Simulation summary

compound & space group & case & method & result \\
\hline
Li$_2$CoGeS$_4$ & Pc & - & PBEsol+DMFT & maximum long-time d-shell magnetic moment in the paramagnetic phase 2.812 Bohr magnetons; largest equal-time local magnetic moment of any d shell 2.854 Bohr magnetons \\
Ni$_2$PTe$_2$ & P6$_3$/mmc & platinum incorporated on the nickel sublattice, site fraction 1/12 & PBEsol+DMFT & maximum long-time d-shell magnetic moment in the paramagnetic phase 0.073 Bohr magnetons; largest equal-time local magnetic moment of any d shell 1.015 Bohr magnetons \\
AuCrTe2 & R-3m & (11-20) surface, 3.9 Å film & PBEsol+DMFT & maximum long-time d-shell magnetic moment in the paramagnetic phase 3.634 Bohr magnetons; largest equal-time local magnetic moment of any d shell 3.842 Bohr magnetons \\
Zr$_2$Si (dizirconium silicide) & I4/mcm & chromium incorporated on the zirconium sublattice, 25% Cr-doped & PBEsol+DMFT & maximum long-time d-shell magnetic moment in the paramagnetic phase 2.737 Bohr magnetons; largest equal-time local magnetic moment of any d shell 3.287 Bohr magnetons \\
TaNi$_7$ & Fm-3m & neutral nickel vacancy (next to 12 Ni), 32 atoms per supercell & PBEsol+DMFT & maximum long-time d-shell magnetic moment in the paramagnetic phase 0.439 Bohr magnetons; largest equal-time local magnetic moment of any d shell 1.056 Bohr magnetons \\
La$_2$Ru$_2$Al & Immm & - & PBEsol+DMFT & maximum long-time d-shell magnetic moment in the paramagnetic phase 0.072 Bohr magnetons; largest equal-time local magnetic moment of any d shell 1.477 Bohr magnetons; mass enhancement m*/m 1.098 \\
IrCo (11-20) & P-6m2 & slab thickness = 4.0 Å & PBEsol+DMFT & maximum long-time d-shell magnetic moment in the paramagnetic phase 1.464 Bohr magnetons; largest equal-time local magnetic moment of any d shell 1.855 Bohr magnetons; mass enhancement m*/m 3.187 \\
FeCo$_2$Al$_3$ (101) & P4/mmm & slab thickness = 10.7 Å & PBEsol+DMFT & maximum long-time d-shell magnetic moment in the paramagnetic phase 1.714 Bohr magnetons; largest equal-time local magnetic moment of any d shell 2.280 Bohr magnetons; mass enhancement m*/m 2.546 \\
TiTa$_3$Mn$_8$ & P3m1 & - & PBEsol+DMFT & maximum long-time d-shell magnetic moment in the paramagnetic phase 0.647 Bohr magnetons; largest equal-time local magnetic moment of any d shell 2.092 Bohr magnetons \\
FeBi2SnO6 & P21/c & - & PBEsol+DMFT & maximum long-time d-shell magnetic moment in the paramagnetic phase 3.856 Bohr magnetons; largest equal-time local magnetic moment of any d shell 3.878 Bohr magnetons \\
NbO & Pm-3m & P substituting for O, 8.33% P & PBEsol+DMFT & maximum long-time d-shell magnetic moment in the paramagnetic phase 0.133 Bohr magnetons; largest equal-time local magnetic moment of any d shell 1.637 Bohr magnetons \\
MgPdCuO$_4$ & Imma & gold incorporated on the copper sublattice, site fraction 1/4 & PBEsol+DMFT & maximum long-time d-shell magnetic moment in the paramagnetic phase 0.916 Bohr magnetons; largest equal-time local magnetic moment of any d shell 0.970 Bohr magnetons \\